Task: estimate the r2SCAN result for a neutral missing Ta atom in Ta-W-Ru compound Ta4WRu3 [I4/mmm] (calculated in a cell of 32 atoms).
Answer: avg. 1NN radial relaxation around the defect (+ outward, − inward) -0.005 Å and maximum displacement of a host atom from its unrelaxed position 0.099 Å

Task: estimate the PBEsol result for MgNi2Sb [Fm-3m].
Answer: D(E) averaged from about 0.2 eV below to about 0.2 eV above EF 0.421 states/eV per atom and mean Fermi speed 6.309 10⁵ m/s

Task: estimate the HSE06 result for a Na-on-Al substitution in chalcopyrite silver aluminium diselenide (25% Na substitution) (remark: doubtful).
Answer: computed largest Eg near the Fermi energy 1.518 eV, total magnetization of the cell 2 μ_B and largest single-site spin moment (m_max) 0.274 μ_B
When undoped AgAlSe2 (chalcopyrite, I-42d) is measured, the band gap is 2.55 eV.

Task: estimate the PBEsol+DMFT result for Ga substituting for Al (site 3 of 3) in FeCo6Al5 [C2/m] (1 in 15).
Answer: largest long-lived d-shell local moment in the paramagnetic state 2.551 μ_B and maximum instantaneous local moment of a d shell 2.762 μ_B